Simulation summary

formula, space group, system, theory, remark, result
amorphous In2O3, -, "In atom (bonded to 6 O; 3.12 Å from the defect) at an O vacancy holding one H (charge +1; as H on metal; the missing O was bonded to 3 In; nearest metals In at 2.1 Å, In at 2.2 Å, In at 2.3 Å, In at 3.1 Å and In at 3.2 Å)", HSE06 on r²SCAN geometries, "such values missed their lab check, which had only other elements; a learned potential made the glass", C_Q(¹¹⁵In) -129 MHz
HZO, "P1̄, triclinic", "Zn on the Hf site, atomically ordered alloy", r²SCAN, this charge state isn't settled, "shortest Zn–O separation, defect charge +1 2.00 Å; displacement of Zn from the lattice site in charge state +1 0.53 Å"
Al interstitial transport along the (112̄1) twin in WC-structured TaN, -, -, RPBE, not checked against measurements; some host atoms leave their sites in the lowest form, segregation energy relative to the same defect in bulk TaN (negative = favourable) -5.90 eV
baddeleyite-type hafnia, -, "Y on the Hf site paired with Mg on the Hf site, charge 0, spin 1/2, about C1 symmetry, nucleus: Mg with 6 O at 1.98 to 2.30 Å, part of the defect, 2.3 Å from the atom with the most spin", PBEsol on HSE06 geometries, the isotropic part lacks core polarization, isotropic hyperfine constant a(²⁵Mg) 0.35 MHz; axial component b of the ²⁵Mg hyperfine tensor (A∥ = A_iso + 2b) -0.24 MHz
amorphous phase of In-Ga-Zn-O with 4:1:1 cation stoichiometry, -, "In atom (bonded to 6 O; 3.51 Å from the defect) at an O vacancy (charge +2; the missing O was bonded to 2 In and 1 Ga; nearest metals In at 2.5 Å, Ga at 2.6 Å, In at 2.6 Å, In at 3.2 Å and In at 3.5 Å)", r²SCAN, "not checked against measurements; a learned potential made the glass; without the cell's charged background, about 0.2 eV higher per unit of positive charge; with the core hole its sign may differ", initial-state In 1s core-level binding energy shift relative to the In average in the defect-free film -0.14 eV; initial-state ΔBE(In 1s) vs. the same atom without the defect -0.11 eV
alpha-aluminum oxide, -, "interstitial Mo, M_tot = 1 μ_B at q = +5, M_tot = 2 μ_B at q = +4", HSE06, the same atoms are lower as another defect; an unsure charge correction; such values missed their lab check, "relaxation energy in charge state +5, from the equilibrium geometry of charge state +4 1.06 eV; SHR in charge state +5, from the geometry of charge state +4 12; effective phonon energy at charge +5, +5/+4 configuration coordinate 77 meV; relaxation energy in charge state +4, from the equilibrium geometry of charge state +5 1.10 eV; SHR in charge state +4, from the geometry of charge state +5 13; effective phonon energy at charge +4, +5/+4 configuration coordinate 78 meV"
a-InGaZnO₄ (6.9 OH/nm²), -, "Sn atom (in C4H13N2OSn; bonded to O and 2 N, and to 3 O of the surface) of the adsorbed product of the step O-Sn(NMe2)3* + H2O → O-Sn(NMe2)2(OH)* + HNMe2 (earlier: Sn(NMe2)4 binds at O-H and loses NMe2 as HNMe2), surface coverage 0.86 nm⁻²", r²SCAN ΔSCF on r²SCAN+rVV10 geometries, "not checked against measurements; one small patch, and a learned potential made the glass; the surface is metastable, as it has a lower form; the product may have lower forms", Sn 3d5/2 XPS shift relative to Sn bonded to 4 N in tetrakis(dimethylamido)tin vapor -0.70 eV; initial-state part of the Sn 3d5/2 shift (relative to Sn bonded to 4 N in gaseous Sn(NMe2)4) 0.10 eV; final-state (screening) part of the Sn 3d5/2 shift (relative to Sn bonded to 4 N in gaseous Sn(NMe2)4) -0.80 eV
"reconstructed fluorinated h-La₂O₃(0001) with F, after adsorption of 0.8 HF per nm²", -, 1.20 nm^2 surface supercell, r²SCAN+rVV10, "a rebuilt layer, which a real surface needn't reach", HOMO level of the slab's upper half relative to vacuum -6.06 eV; vacuum-referenced CBM projected on the upper half of the slab -0.87 eV
amorphous phase of In-Ga-Zn-O with 2:3:1 cation stoichiometry, -, "O atom (bonded to 3 Ga; 3.62 Å from the defect) at an O vacancy holding one H (charge +1; as H on metal; the missing O was bonded to 1 In, 2 Ga and 1 Zn; nearest metals Ga at 2.0 Å, Zn at 2.1 Å, In at 2.3 Å, Ga at 2.4 Å and Ga at 3.4 Å)", HSE06 on r²SCAN geometries, such values missed their lab check; a learned potential made the glass; includes a lasting rearrangement of the glass, electric quadrupole coupling constant C_Q of the O-17 nucleus 5.19 MHz
CHCHCHCHC adsorbate on Al/Cu-terminated η2-CuAl(001) slab (axes b < c < a), -, -, r²SCAN+rVV10//rev-vdW-DF2, the same calculation in rev-vdW-DF2 missed its lab check, reaction energy of formation from gaseous CH₄ and gaseous H₂ 6.95 eV
B1 magnesium oxide, -, "Na on the Mg site paired with N on the O site, charge +1, spin 1/2, about Cs symmetry, nucleus: Mg with 5 O at 1.92 to 2.17 Å and 1 N at 1.96 Å, 1.96 Å from the atom with the most spin", PBEsol on HSE06 geometries, this charge is never the stable one, ²⁵Mg quadrupolar coupling constant CQ 12.2 MHz; site spin magnetisation (Voronoi-cell integration) -0.003 electrons
gas-phase ion-pair formation e⁻ + ScH(NEtMe)2 → Sc(NEtMe)2⁺ (rearranged) + H⁻ + e⁻, -, -, r²SCAN-D4//ωB97X-D3(BJ), not checked against measurements, thermochemical threshold at 0 K 7.17 eV
alpha-quartz silica, -, "F on the O site paired with C on the O site, spin magnetic moments of 1 and 0 μB in charge states +2 and +1, respectively, metastable in charge state +1", HISS, one charge is never the lowest (negative U); a lower electronic state was found; the pair isn't bound at some charges; such values missed their lab check, "vertical optical emission energy, conduction band to defect, charge +2 before capture 3.12 eV; vertical excitation energy from the defect level to the CBM, initial charge state +1 7.99 eV; photon energy of vertical emission on hole capture at charge +1, if radiative 0.98 eV; E_opt (vertical), hole photoionization to the valence band from charge +2 5.85 eV"
uncoated ZrN(100) substrate, -, "ordered monolayer of the amine C6H7N (R-NH2 → RNH2*, R = phenyl), 3.18 molecules/nm², 1 per cell", optB88-vdW on rev-vdW-DF2 geometries, not checked against measurements; noisy by about 0.05 eV, work function of the surface without the monolayer 2.70 eV
an O vacancy near the interface of Al2O3 on In-terminated InAs(001), -, "1.1 Å into the amorphous Al2O3 from interface 2, the lower cation-terminated (001) face of InAs against Al2O3, at a site bonded to 2 Al + 1 In", r²SCAN, one site in one model; not converged with the cell's size; a lower structure may be missing; the same calculation in HSE06 missed its lab check, "disproportionation energy U_eff for 2 D^q → D^(q+1) + D^(q−1), q = +1 -0.69 eV"
gaseous AlMe2(NC4H8)⁻, -, "doublet, anion of: dimethyl(pyrrolidino)aluminium", ωB97X-D3(BJ), the ion is at best metastable, Al partial atomic charge (Hirshfeld) 0.09 e; Hirshfeld charge on each CH3 ligand -0.34 e; Hirshfeld charge on the pyrrolidino ligand -0.41 e; Hirshfeld spin density on Al 0.72; Hirshfeld fragment spin population per methyl ligand 0.09; Hirshfeld spin population on the pyrrolidino ligand 0.10
amorphous Ga-Zn oxide (Ga:Zn = 5:1), -, "Zn atom (bonded to 5 O; 3.69 Å from the defect) at interstitial H (charge -1; as H on metal; nearest metals Zn at 1.6 Å, Ga at 1.7 Å, Ga at 3.0 Å, Ga at 3.1 Å and Ga at 3.6 Å)", r²SCAN, such values missed their lab check; a learned potential made the glass; usually not the lowest form at this charge, C_Q (e²qQ/h) of ⁶⁷Zn 18.0 MHz; electric-field-gradient (EFG) asymmetry η 0.58
Mg solute at the CSL-matched Mo(110)‖Ti(0001) interface, -, "interfacial solute density of one atom per 1.05 nm², 15:14 surface cells in coincidence at 0.4°, titanium layer strained by 1.4% and -0.6%", r²SCAN, "not checked against measurements; an idealized interface, with no sites tried inside the Ti; the partner has distorted; a lower, rearranged form isn't counted", "E_seg,min (from a bulk Mo substitutional site, negative if bound) 0.05 eV"
hydroxylated anatase TiO₂ (001) facet with 4.7 singly coordinated OH groups per nm², -, "Hf atom (bonded to 4 Br, and to 4 O of the surface) of intact adsorbed HfBr4, surface coverage 0.78 nm⁻²", r²SCAN ΔSCF on r²SCAN+rVV10 geometries, "its lab check passed, but had no case like this; the real surface's full reconstruction is left out; its calibration, in a metal, may not carry over; less sure for a transition metal in a compound", "Hf 4f7/2 BE (vs. E_vac of the adsorbate-free surface, one-point calibration to experiment) 22.39 eV"
unmodified rhodium (111), -, "ordered monolayer of the amine C10H6F17N (R-NH2 → RNH2*, R = 1H,1H,2H,2H-perfluorodecyl)", BEEF-vdW on rev-vdW-DF2 geometries, this kind of calculation missed its lab check, "surface coverage that minimizes the energy per molecule (out of 2.3, 2.68 and 3.22) 2.68 molecules/nm²"
(2×1)-reconstructed Si(100) surface with each dimer atom capped by a single H, -, "band of the C-C stretch of CH bonded to two C (mixed with the bend of CH bonded to two C; the 2nd highest in wavenumber of 4 such; one mode per cell) at the reacting site after the step Si-H* + SiPh(OMe)3 → Si-SiPh(OMe)2* + MeOH, supercell cross-section 1.2 nm²", PBEsol, not checked against measurements; the product may have lower forms, "infrared intensity I⊥ (per cell, field perpendicular to the surface plane) 0.1 km/mol"
"N_O substitutional defect near the SiO₂/GaN interface, polar-face model", -, "0.7 Å deep in a-SiO₂ on Ga-face GaN (0001), interface 1, 2 Ga + 1 Si neighbours", HSE06, one site in one model; this method missed its lab check, (0/-1) charge transition level above the VBM of amorphous SiO₂ 2.98 eV; energy from the 0/-1 transition level up to the amorphous SiO₂ CBM 4.49 eV
ScF₃(100) at its fivefold site, -, "reaction Sc* + 3 F* + 2 NMe3(g) → Sc vacancy + ScF3(NMe3)2(g) at a top Sc atom (originally bonded to 5 F), 1.62 nm^2 surface supercell", HSE06-D3(BJ)//r²SCAN+rVV10, not checked against measurements; includes a rearrangement of the surface; the vacancy's form may be peculiar to r2SCAN+rVV10, overall energy of reaction per atom etched 3.04 eV
monoclinic gallium(III) oxide, -, "interstitial H paired with Be on the Ga site, charge +1, spin 1/2, on the Ga site with 4 O at a mean 1.84 Å, about C1 symmetry, nucleus: H with 1 O at 0.97 Å, part of the defect, 3.14 Å from the atom with the most spin", DD-PBE0 on HSE06 geometries, -, isotropic component of the ¹H hyperfine tensor -0.47 MHz; axial component b of the ¹H hyperfine tensor (with A∥ = a + 2b) 2.00 MHz; site spin magnetisation (Voronoi-cell integration) 0.001 electrons
V_Si near the interface of HfO₂-capped SiO₂ on Si(110), -, "2.7 Å into the Si from interface 4, the lower (110) face of Si against SiO2, at a site bonded to 4 Si", TASK, one site in one model; a nearby site is lower; a lower state of another sort isn't counted; not converged with the cell's size; the same calculation in HSE06 missed its lab check, "disproportionation energy U_eff for 2 D^q → D^(q+1) + D^(q−1), q = +1 0.21 eV; disproportionation energy U_eff for 2 D^q → D^(q+1) + D^(q−1), q = 0 0.59 eV"
amorphous oxide of In and Zn in the atomic ratio 1:1, -, "O atom (bonded to 2 In and 2 Zn; 3.81 Å from the defect) (the lower in coupling of 2 such) at interstitial H (charge -1; as a hydroxyl; nearest metals In at 2.6 Å, In at 2.7 Å, In at 3.2 Å, In at 3.2 Å and In at 3.4 Å)", HSE06 on r²SCAN geometries, "such values missed their lab check; a learned potential made the glass; it may ionize in a larger cell; metals trap two of the electrons, and in HSE06 such forms are almost never as stable as charge +1", electric quadrupole coupling constant C_Q of the O-17 nucleus -3.47 MHz
"SiHI₂/C₆H₆-covered tetragonal MoSi₂(112) (Si-terminated, 1.8 C₆H₆/nm²)", -, cell cross-section 1.65 nm^2, RPBE//rev-vdW-DF2, the same calculation in rev-vdW-DF2 missed its lab check on clean surfaces, "ΔEf (vs. HI(g), SiH₄(g), H₂(g)) -1.29 eV"
an extra Ir atom in amorphous Si4O5N2, -, Fermi level at mid-gap, r²SCAN+rVV10 on r²SCAN geometries, not checked against measurements; a learned potential made the glass, q of the most stable charge state 0.00 e
bare AlN(10-10), -, "surface Al atom (bonded to 4 N; 0.1 Å above the adsorbate-free surface's top heavy atom) beside reacted F2 (split into 2 × F (on Al)), coverage 1.08 per nm²", PBEsol ΔSCF on r²SCAN+rVV10 geometries, "its lab check passed, but had no case like this; other products may be lower", Al 2p3/2 chemical shift referenced to the substrate's own Al 2p3/2 line 0.78 eV
dinickel silicide, "Pnma, orthorhombic", "Ni vacancy (Vac_Ni) diffusion, self-diffusion, cell setting with b < a < c, chemical potentials bounded by the elemental phases or spontaneous vacancy formation, competing compounds not considered", RPBE on r²SCAN geometries, the same calculation in r2SCAN missed its lab check; diffusion in real samples may be far faster, Q with thermal equilibrium vacancies (Ni-rich limit) 2.12 eV; Q with thermal equilibrium vacancies (Si-rich limit) 1.35 eV
4H-silicon carbide, -, "interstitial O paired with B on the Si site, 4H polytype, charge 0, C1 but nearly Cs symmetry, local vibrational mode: the highest of 3, shared by the defect's O and B", r²SCAN, -, harmonic vibrational frequency shift on substituting ¹⁰B for the defect's ¹¹B 31.7 cm^-1; ν_harm(¹⁸O) − ν_harm(¹⁶O) for isotopic substitution of the defect O -28.7 cm^-1; harmonic wavenumber shift on replacing ¹²C with ¹³C at a neighboring site 1.45 Å from the defect O atom -1.8 cm^-1
WO₃ glass, -, "reaction W-O + HCl → W-Cl + H-O of one molecule with one W-O bond, minimum from a search over such bonds", r²SCAN+rVV10, "barely checked against measurements; a learned potential made the glass; its cells are open ones, with large voids; probably about 0.2 eV too low, to judge by coupled cluster on molecules; the search is unsure in glasses with a metal; the molecule may have easier ways to react; the attacked bond doesn't fully break", ETS (vs. free gas + empty glass) -0.22 eV